First-principles data

compound, symmetry, system, theory, remark, magnetic ions' share of the states at the poorer edge of that gap [%]
NaNiMnO4, P-1, "double counting: following, kelvin: 600", PBEsol+DMFT at 600 K, -, 0.0
orthorhombic CuGeO3, -, -, PBEsol+DMFT at 600 K, -, 0.0
BaMnS2, P4/nmm, "double counting: following, kelvin: 600", PBEsol+DMFT at 600 K, -, 0.0
AgMnTiI6, P312, "double counting: following, kelvin: 600", PBEsol+DMFT at 600 K, -, 84
Mn2O(BO3), P21/c, -, PBEsol+DMFT at 600 K, -, 64
Ag2FeCl4, I-42m, -, PBEsol+DMFT at 600 K, -, 4
MnFeTe2, Pccm, "double counting: following, kelvin: 600", PBEsol+DMFT at 600 K, -, 67
Mn5O8, Imm2, "double counting: following, kelvin: 600", PBEsol+DMFT at 600 K, -, 37
Li9Fe5O14, C2/m, "double counting: following, kelvin: 600", PBEsol+DMFT at 600 K, -, 0.0
double perovskite Sr2FeWO6, -, -, PBEsol+DMFT at 600 K, -, 6
LaCrTeO6, P-31c, -, PBEsol+DMFT at 600 K, -, 61
spinel CoRh2O4, -, "double counting: following, kelvin: 600", PBEsol+DMFT at 600 K, -, 8
La2NiMnO6, P21/c, "double counting: following, kelvin: 600", PBEsol+DMFT at 600 K, -, 2
AlCrSbO6, P42nm, "double counting: following, kelvin: 600", PBEsol+DMFT at 600 K, -, 73
Sr2FeMoO6, I4/m, "double counting: following, kelvin: 600", PBEsol+DMFT at 600 K, -, 0.0
La2MnGaO6, P21/c, "double counting: following, kelvin: 600", PBEsol+DMFT at 600 K, -, 65
CoGa2Te4, I-4, "double counting: following, kelvin: 600", PBEsol+DMFT at 600 K, -, 26
KFeMo2O8, P-3m1, -, PBEsol+DMFT at 600 K, -, 3
RbNiO2, C2/m, "double counting: following, kelvin: 600", PBEsol+DMFT at 600 K, -, 44
Sr2Mn3Bi2O2, I4/mmm, "double counting: following, kelvin: 600", PBEsol+DMFT at 600 K, -, 30
LiFeO2, Pna21, -, PBEsol+DMFT at 600 K, -, 42
RbMnS2, C2/c, kelvin: 600, PBEsol+DMFT at 600 K, -, 0.0
Li2FeO3, P-1, -, PBEsol+DMFT at 600 K, -, 44
LaCrS3, Pnma, "double counting: following, kelvin: 600", PBEsol+DMFT at 600 K, -, 36
MnTcO3, R3c, "double counting: following, kelvin: 600", PBEsol+DMFT at 600 K, -, 68
alpha-CoV2O6, -, "double counting: following, kelvin: 600", PBEsol+DMFT at 600 K, -, 5
wolframite-type MnMoO4, P2/c, -, PBEsol+DMFT at 600 K, -, 1
TmCrO4, I41/amd, "double counting: following, kelvin: 600", PBEsol+DMFT at 600 K, 4f levels left out, 0.0
Li2Cr3NbO8, P63mc, -, PBEsol+DMFT at 600 K, -, 37
TiMoBr2Cl4, C2/m, -, PBEsol+DMFT at 600 K, -, 39
MnTiBr4, P-3m1, "double counting: following, kelvin: 600", PBEsol+DMFT at 600 K, -, 91
KLiNi2O4, C2/m, "double counting: following, kelvin: 600", PBEsol+DMFT at 600 K, -, 48